When Ba3 O1 Si1 (space group Imma) (at 6 GPa) is calculated with DFT-HSE06, the theoretical lowest direct bandgap is 0.220 eV.

We ran PET-OMAD-S (machine-learned potential) on Cd3 S4 Sr1 (space group P4/mmm) and found that its shear modulus (VRH average) is 32.17 GPa, its Young's modulus (Voigt–Reuss–Hill average) is 82.75 GPa, its c11 is 99.89 GPa, its c12 is 48.09 GPa, its c13 is 38.47 GPa and its c33 is 132.3 GPa.

We ran DFT (LDA) on S1 Se5 Zr3 (space group P3m1) (-1% biaxial strain in the (0001) plane) and found that its mean atomic volume is 22.8 Å3/atom.

We ran DFT-PBEsol on Cs3AuO (cesium auride oxide) (space group Pm-3m) and found that its longitudinal wave velocity of the polycrystalline aggregate is 2.136 km/s, its transverse acoustic velocity vT in polycrystalline form is 1.114 km/s and its ΘD (elastic) is 110.7 K.